DFT results

Compound; Symmetry; System; experimental value; Functional; Result
Au3Cd4; I-43d; -; -; r2SCAN meta-GGA; "density 12.06 g/cm³; energy above competing phases 39 meV/atom; cohesive energy 2.25 eV/atom; states at Fermi level 0.25 per eV per atom"
ZnLiCsS2; P222, No. 16; start: r²SCAN; -; G0W0@r2SCAN; "least direct gap by G0W0 from r2SCAN 4.65 eV; excess of the least direct gap over the band gap by G0W0 from r2SCAN 0.00 eV"
NiZr2As; Pmmn, No. 59; -; -; r2SCAN meta-GGA; energy of formation -0.9 eV per atom
MnF3; I4/mcm; -; MnF3 (triclinic, distorted rhombohedral, P-1): density 3.66 g/cm³ (powder, X-ray diffraction); r2SCAN+U; "density 3.33 g/cm³; states at Fermi level 0.136 per eV per atom"
Rb4OBr2; I4/mmm, No. 139; -; -; DD-r2SCANH with spin-orbit coupling; excess of the least direct gap over the band gap by DD-r2SCANH 0.00 eV
CrBSe3; P63/m; -; -; DFT (PBE); calculated band gap 0.4 eV
CuFe3O6; P21; -; -; r2SCAN meta-GGA; energy of formation -1.4 eV per atom
PtMgBa; P4/nmm, No. 129; -; -; DFT (PBE); volume 28 Å³ per atom
LiSi; P-43m, No. 215; -; -; r2SCAN+rVV10; net moment 0.0 μB per atom
RbTlF4; I41/amd; -; -; DFT (PBE); net moment 0.0 μB per atom
LuSbO4; C2/c, No. 15; -; -; HSE06 hybrid DFT; calculated band gap 4.0 eV
V2Rb7Cl11; C2/m, No. 12; -; -; r2SCAN+rVV10; volume 28 Å³ per atom
ThCu2Ba2Se5; C2/m, No. 12; -; -; DD-r2SCANH with spin-orbit coupling; excess of the least direct gap over the band gap by DD-r2SCANH 0.15 eV
GeH4; Imm2, No. 44; -; -; r2SCAN+rVV10; volume 11 Å³ per atom
Cs2CoFeS4; Imm2; -; -; r2SCAN+rVV10; "largest atomic moment 3.19 μB; magnetisation 0.05 T; size of the spin polarisation at Fermi level 100 %; lead of parallel spins over the best other order -254.1 meV per magnetic atom"
BiYBa2O6; R-3, No. 148; -; -; r2SCAN meta-GGA; calculated band gap 2.8 eV